* NaFePO4 in Pnma, at 300 K: r2SCAN+U frequency below which heat is carried (50%) 76 cm-1, frequency below which heat is carried (90%) 253 cm-1
* TaNiS5 in Cmcm, evaluated at temperature T = 600 K: r2SCAN+rVV10 frequency below which heat is carried (50%) 56 cm-1, frequency below which heat is carried (90%) 152 cm-1
* Ba2SiTe2Se2 in P2_1/m, evaluated at temperature T = 300 K: r2SCAN+rVV10 frequency below which heat is carried (50%) 29 cm-1, frequency below which heat is carried (90%) 88 cm-1
* AlCrW2O8 in P2/c, evaluated at temperature T = 600 K: r2SCAN+U frequency below which heat is carried (50%) 74 cm-1, frequency below which heat is carried (90%) 262 cm-1
* Ca5Si2N6 in C2/m, evaluated at temperature T = 300 K: r²SCAN frequency below which heat is carried (50%) 115 cm-1, frequency below which heat is carried (90%) 375 cm-1
* La4YN5 in I4, evaluated at temperature T = 300 K: r²SCAN frequency below which heat is carried (50%) 72 cm-1, frequency below which heat is carried (90%) 262 cm-1
* Ba2YNbO6 in I4/m, at 300 K: r²SCAN frequency below which heat is carried (50%) 138 cm-1, frequency below which heat is carried (90%) 305 cm-1
* AuSeO3 in P-1, evaluated at temperature T = 600 K: r2SCAN+rVV10 frequency below which heat is carried (50%) 45 cm-1, frequency below which heat is carried (90%) 203 cm-1
* USb2O6 in C2/m, at 300 K: r2SCAN+rVV10 frequency below which heat is carried (50%) 53 cm-1, frequency below which heat is carried (90%) 262 cm-1
* Cu2Te2O5Br2 in P-4, at 300 K: r²SCAN frequency below which heat is carried (50%) 28 cm-1, frequency below which heat is carried (90%) 165 cm-1
* YCuS2 in P2/m, at 300 K: r²SCAN frequency below which heat is carried (50%) 42 cm-1, frequency below which heat is carried (90%) 127 cm-1
* CeCuS2 in P21/c, at 300 K: r²SCAN frequency below which heat is carried (50%) 36 cm-1, frequency below which heat is carried (90%) 122 cm-1